We ran r²SCAN on Co4Mn3Sb (I4/mmm, no. 139) and found that its N_3d(EF) of Mn in states/(eV·Mn atom) is 0.41, its N_3d(EF) of Co in states/(eV·Co atom) is 0.38, its N_5s(EF) of Sb in states/(eV·Sb atom) is 0.039 and its N_5p(EF) of Sb in states/(eV·Sb atom) is 0.11.
We ran r²SCAN on IrRuY4 (C2/c, no. 15) and found that its N_4d(EF) of Y in states/(eV·Y atom) is 0.66, its N_4d(EF) of Ru in states/(eV·Ru atom) is 0.21 and its N_5d(EF) of Ir in states/(eV·Ir atom) is 0.18.
When Rb3UNp2Se6 (C2/m) is calculated with r2SCAN+rVV10, the number of electrons in occupied 5f states per Np atom is 4.2, the band center ε_5f − E_VBM of occupied Np states is -1.08 eV, the number of electrons in occupied 4p states per Se atom is 4.7 and the band center ε_4p − E_VBM of occupied Se states is -3.31 eV.
When PbHg4Li5 (P4/mmm, no. 123) is calculated with r²SCAN, the number of electrons in occupied 5d states per Hg atom is 10, the band center ε_5d − EF of occupied Hg states is -7.66 eV, the number of electrons in occupied 6s states per Pb atom is 1.7, the band center ε_6s − EF of occupied Pb states is -8.45 eV, the number of electrons in occupied 6p states per Pb atom is 3.0 and the band center ε_6p − EF of occupied Pb states is -2.19 eV.
When MnNa2RbH6 (P21/c, no. 14) is calculated with r²SCAN, the ΔE to next VB (same spin) is 0.00 eV.
When ZnGdRbTe3 (Cmcm, no. 63) is calculated with r2SCAN+rVV10, the net spin moment is 0.00 Bohr magnetons per atom.
When AlGa4Mn (I4/mcm, no. 140) is calculated with r²SCAN, the number of electrons in occupied 3p states per Al atom is 2.1 and the band center ε_3p − EF of occupied Al states is -4.27 eV.
When GaCrMn2 (P4/mmm, no. 123) is calculated with r²SCAN, the number of electrons in occupied 4p states per Ga atom is 2.9 and the band center ε_4p − EF of occupied Ga states is -3.49 eV.